Formula & System & Functional & Remark & Result \\
\hline
bare α-Al2O3(0001) & reaction Ta(NMe2)5 → Ta(NMe2)4* + NMe2* (dissociative adsorption), 1.37 nm² cell & HSE06-D3(BJ)//r2SCAN+rVV10 & - & calculated gap of the thin slab with its surface states (before the step) 6.16 eV; highest occupied level of the slab (before the step, relative to vacuum) -7.43 eV; lowest unoccupied level of the slab (before the step, relative to vacuum) -1.27 eV; calculated gap of the thin slab with its surface states (with the products adsorbed) 1.75 eV \\
Hf(NH₂)Br₃* → Hf(HBr)(NH)Br₂* on Hf/N-terminated HfN(100) & - & rev-vdW-DF2 & this method puts whole depositions too far uphill & reaction energy (each species adsorbed separately) 2.78 eV \\
hydroxylated monoclinic ZrO2(-111), with 4.5 bridging OH per nm² & surface O atom (bonded to Zr, and to Zr of the adsorbate; accepting an H bond from O; 0.5 Å above the adsorbate-free surface's top heavy atom) beside the adsorbed product of the step O-H* + O-Zr(C5H5)(NMe2)2* → (O)2Zr(C5H5)(NMe2)* + HNMe2 (earlier: ZrCp(NMe2)3 binds at O-H and loses NMe2 as HNMe2), coverage 0.75 per nm² & PBEsol ΔSCF on r2SCAN+rVV10 geometries & its lab check passed, but had no case like this; the product may have lower forms & core-level O 1s binding energy (from the vacuum level of the adsorbate-free surface, calibrated to one measured line) 533.92 eV; core-level O 1s binding-energy shift (relative to the substrate's own line) -0.91 eV \\
InGaZnO₄ in the amorphous state & reaction Zn-O + H2 → Zn-H + H-O of one molecule with one Zn-O bond, at one 2.05 Å bond picked for a low transition state, with the attacked Zn bonded to 4 O, and the leaving O to 2 Ga and 2 Zn at angles of 99°, 113° and 126° to the bond & r2SCAN on r2SCAN+rVV10 geometries & the same calculation in r2SCAN+rVV10 missed its lab check on reaction energies; a learned potential made the glass; other bonds change too; the search is unsure in glasses with a metal; reducing the cations instead may be far more favourable & reaction energy (from the free gas and the empty glass, negative if favourable) 0.70 eV \\